Computed values

Q: What does r2SCAN+rVV10//rev-vdW-DF2 give for the elementary step *SiH$_3$N(C(CH$_3$)(NCH(CH$_3$)$_2$))(CH(CH$_3$)$_2$) → *SiH$_2$N(C(CH$_3$)(NCH(CH$_3$)$_2$))(CH(CH$_3$)$_2$) + *H on the Co/Si termination of CoSi$_2$(110) (remark: the same calculation in rev-vdW-DF2 missed its lab check; it probably has a faster way to split)?
A: The energy of the transition state relative to the gas-phase reactant is -0.32 eV.

Q: What does r2SCAN+rVV10//rev-vdW-DF2 give for the bond-breaking step N$_2$H$_4$* → NH$_2$NH* + hydrogen adatom on iridium (211) with a preadsorbed NH density of 9.1 nm⁻² (1.09 nm² cell) (remark: the same calculation in rev-vdW-DF2 missed its lab check on clean surfaces' barriers; the layer rearranges into a higher form than its reference, and a lower one may exist; any barrier to entering the layer is left out)?
A: The energy of the transition state relative to the gas-phase reactant is -0.02 eV.

Task: estimate the RPBE//rev-vdW-DF2 result for the formation of AlI$_2$* and I* from AlI$_3$* on the Al/Co-terminated CoAl(110) slab with CH$_2$CHCH$_2$ preadsorbed at a surface density of 3.3 nm⁻² (0.91 nm² cell) (remark: the barrier may be too high, as the path starts above the reactants' lowest state; the saddle has no imaginary mode on a rigid slab).
Answer: energy of the transition state relative to the gas-phase reactant 1.63 eV and energy of the transition state less that on the clean surface, both relative to the gas 3.61 eV

Q: What does optB88-vdW//rev-vdW-DF2 give for Mo((CH$_3$)$_3$CN)2Cl$_2$* → Mo(CH$_3$C(CH$_2$)(CH$_3$)N)((CH$_3$)$_3$CN)Cl$_2$* + H* on Mo(110) with 14.3 Zn nm⁻² preadsorbed (1.75 nm² cell) (remark: the same calculation in rev-vdW-DF2 missed its lab check on clean surfaces' barriers)?
A: The energy of the transition state relative to the gas-phase reactant is 0.20 eV.

Q: What does rev-vdW-DF2 give for the step CH$_3$CH$_2$I* → C$_2$H$_5$* + I* on p-cymene-precovered Ru(0001) (0.6 p-cymene/nm²) (1.59 nm² cell, cymene: p-cymene) (remark: this method missed its lab check on clean surfaces' barriers; any barrier to entering the layer is left out)?
A: The energy of the transition state relative to the gas-phase reactant is -0.92 eV.

Q: What does RPBE//rev-vdW-DF2 give for the decomposition of adsorbed SiH$_3$Cl to adsorbed SiH$_2$Cl and adsorbed H on silicon-terminated C54 TiSi$_2$(111) with 5.9 preadsorbed iodine atoms per square nanometer (1.36 nm² cell) (remark: the layer has a lower arrangement that the search missed; the saddle has no imaginary mode on a rigid slab; the surface itself rearranges; the layer rearranges into a higher form than its reference, and a lower one may exist; any barrier to entering the layer is left out)?
A: The energy of the transition state relative to the gas-phase reactant is 1.30 eV.

Q: What does RPBE//rev-vdW-DF2 give for the reaction SiH3N(CH3)2* → SiH2N(CH3)2* + H* on Si-terminated IrSi(011) (axes b < a < c) precovered with 19.1 Ir per nm² (1.57 nm² cell) (remark: the saddle is mainly another motion than the bond's breaking)?
A: The energy of the transition state relative to the gas-phase reactant is -0.41 eV.

Q: What does RPBE//rev-vdW-DF2 give for the reaction Ta(CH3)3Cl2* → Ta(CH2)(CH3)2Cl2* + H* on Al-terminated Al3Ta(110) precovered with 17.2 H per nm² (1.4 nm² cell) (remark: the surface itself rearranges; the layer rearranges into a higher form than its reference, and a lower one may exist; the search may have missed a lower arrangement of the layer; may include a further rebuilding of the surface; a lower path may have been missed)?
A: The energy of the transition state relative to the gas-phase reactant is 2.24 eV.

Q: What does rev-vdW-DF2 give for the reaction AlH3(N(CH3)3)* → AlH3* + N(CH3)3* on Rh(111) precovered with 1.3 hfac per nm² (1.57 nm² cell, hfac: hexafluoroacetylacetonate) (remark: this method missed its lab check on clean surfaces' barriers; only an estimate, as no saddle converged)?
A: The energy of the transition state relative to the gas-phase reactant is -1.94 eV.

Q: What does rev-vdW-DF2 give for the reaction EtCpH* → (EtCp)* + H* on Si-terminated NiSi2(111) precovered with 13.0 Si per nm² (1.15 nm² cell, EtCpH: 1-ethylcyclopentadiene) (remark: this method missed its lab check on clean surfaces' barriers; the barrier may be too high, as the path starts above the reactants' lowest state; the surface itself rearranges)?
A: The energy of the transition state relative to the gas-phase reactant is -0.22 eV and the energy of the transition state less that on the clean surface, both relative to the gas is 0.16 eV.

Q: What does RPBE//rev-vdW-DF2 give for the splitting of surface-bound TiI4 into adsorbed TiI3 and one iodine adatom on the aluminum-terminated (110) face of Al3Ti precovered with 17.1 hydrogen atoms per square nanometer (1.4 nm² cell) (remark: the search may have missed a lower arrangement of the layer; the top lies below the separated reactants or products)?
A: The energy of the transition state relative to the gas-phase reactant is 0.05 eV and the energy of the transition state less that on the clean surface, both relative to the gas is 1.05 eV.

Task: estimate the RPBE//rev-vdW-DF2 result for the formation of SiH$_2$N(CH$_3$)$_2$* and H* from SiH$_3$N(CH$_3$)$_2$* on the Co/Si-terminated CoSi(100) slab with CH$_2$CHCH$_2$ preadsorbed at a surface density of 3.4 nm⁻² (1.17 nm² cell) (remark: the barrier may be too high, as the path starts above the reactants' lowest state; the layer rearranges into a higher form than its reference, and a lower one may exist).
Answer: energy of the transition state relative to the gas-phase reactant 1.49 eV and energy of the transition state less that on the clean surface, both relative to the gas 2.21 eV